Computed values

We ran DD-RSH-CAM on a Ge(Se) center in ordered Mg0.125Zn0.875Se [F-43m] (ordered alloy, 16e site, CN = 4 (Zn), mean bond 2.47 Å) and found that its shortest Ge–Zn bond length, q = 0 is 2.42 Å, its off-centre displacement of the Ge atom at charge 0 is 0.13 Å, its shortest Ge–Zn bond length, q = -1 is 2.38 Å, its off-centre displacement of the Ge atom at charge -1 is 0.10 Å, its shortest Ge–Zn bond length, q = -2 is 2.35 Å and its off-centre displacement of the Ge atom at charge -2 is 0.03 Å.